Simulation summary

Crystal & Space group & Case & Method & Remark & Result \\
\hline
Hf4S7Se & Cm & 2D form, 1 layer & HSE06+D3(BJ) & doubtful: it includes the strain energy of another functional's geometry & formation energy -1.70 eV per atom \\
Y6RhZn5 & Cmmm & (010) surface, 14.8 Å film & DFT-HSE06 & - & E_vac − E_F 3.56 eV \\
MnHfSb2 & P-3m1 & - & DFT-PBEsol & - & total magnetic moment per atom 0.82 Bohr magnetons per atom \\
Ti3Zn2Ga & P4/mmm & (110) slab, 7.9 Å film & r2SCAN+D3(BJ)+SOC & - & E_vac − E_F 4.04 eV \\